DFT results

crystal, space group, system, method, remark, result
TaPt, "Cmcm, no. 63", "(010) biaxial strain, ε = +3%", DFT (PBEsol), -, lowest optical-branch frequency at the BZ center (negative for an imaginary mode) 73.74 cm-1
InGa3BP5, "R3m, no. 160", -, MACE-MPA-0 (machine-learned potential), -, heat of formation -0.2 eV atom⁻¹
Cs2KRbAu4Se4, Imm2, -, hybrid DFT (HSE06), -, ρ 5.715 g cm⁻³; mean nearest-neighbour (NN) spacing 2.799 Å; cell length a 7.064 Å; unit-cell parameter b 14.06 Å; unit-cell edge length c 8.743 Å; mean Rb–neighbor distance (13 nearest neighbors) 3.918 Å
Sr2ZnPbTe4, "P2/m, no. 10", -, DFT (LDA), doubtful: it includes the strain energy of another functional's geometry, heat of formation -0.9 eV atom⁻¹
Y2Rh2In, "Immm, no. 71", -, DFT (r2SCAN), -, mean atomic volume 21 Å3/atom
RuNiIr, "I4mm, no. 107", -, DFT (PBEsol), -, density of states within about 0.2 eV of the Fermi energy 1.329 states/eV per atom; ⟨vF⟩ 3.576 10⁵ m/s; G_Hill 166.4 GPa; modulus of elasticity (Hill average) 422.5 GPa; elastic stiffness c11 569.8 GPa; elastic stiffness c12 157.6 GPa
ordered Mg0.5Hg0.5Te, "P-4m2, no. 115", -, DFT (LDA), -, calculated bandgap 0.7 eV
HfZrGe2O8, "Cmmm, no. 65", -, DFT (r2SCAN), -, calculated bandgap 2.1 eV
Pd5Ga, "P-62m, no. 189", -, PET-MAD-S 1.6 (machine-learned potential), -, G_Hill 26.04 GPa; modulus of elasticity (Hill average) 74.08 GPa; elastic stiffness c11 197.1 GPa; elastic stiffness c12 153.9 GPa; elastic stiffness c13 122.6 GPa; elastic stiffness c33 235.3 GPa
CsIF, "I4/mmm, no. 139", -, DD-r²SCANH, -, calculated bandgap 4.4 eV
ZrNb2W3, "P4/mmm, no. 123", -, DFT (PBEsol), -, bulk modulus B 215 GPa
GaAl4N2P3, "I-4m2, no. 119", "(001)-plane biaxial strain: +1.6%, cell clamped out of plane", DFT (LDA), -, calculated bandgap 0.0 eV
CsSrBiBr6, "P312, no. 149", "(11-20) biaxial strain, ε = -0.8%", DFT (PBEsol), -, total energy per atom referenced to zero strain 0.147 meV/atom; average in-plane stress (σxx + σyy)/2 (tensile > 0) -0.068 GPa
Si3Ge2Sn, "P3m1, no. 156", -0.8% axial strain in the [0001] direction, DFT (LDA), -, density of states within about 0.2 eV of the Fermi energy 0.060 states/eV per atom
HfAuSn, "F-43m, no. 216", -, DFT (PBEsol), without LO-TO splitting, maximum zone-center phonon frequency (no LO-TO splitting) 148 cm-1
TiCrNiAl, "F-43m, no. 216", -, DFT (LDA), -, calculated bandgap 0.0 eV
Zr4PtCu, "Cmmm, no. 65", -, DFT (r2SCAN), -, mean atomic volume 20 Å3/atom
RbNbSe3, Cmc21, +2% biaxial strain in the (001) plane, SevenNet-l3i5 (machine-learned potential), without LO-TO splitting, maximum zone-center phonon frequency (no LO-TO splitting) 296 cm-1
InGa4P2As3, R3m, -1.2% biaxial strain in the (0001) plane, r²SCANh, -, mean atomic volume 22 Å3/atom
BaSrPd2Al4, "Amm2, no. 38", -, BEEF-vdW, -, mean atomic volume 24 Å3/atom
Zn3Cu, "I4/mmm, no. 139", in the Au3Cu lattice, DFT (r2SCAN), -, mean nearest-neighbour (NN) spacing 2.830 Å; average distance from the Zn site to its 12 nearest neighbors 2.837 Å
YSc2In2N5, "Cm, no. 8", -, r²SCAN+D3(BJ), -, calculated bandgap 1.6 eV
ordered Sr0.5Ca0.5O, "I41/amd, no. 141", -, DFT (r2SCAN), -, electron effective mass 0.54 m₀
MoSTe, "F-43m, no. 216", -, PET-OMAD-S (machine-learned potential), -, lowest optical-branch frequency at the BZ center (negative for an imaginary mode) 69.08 cm-1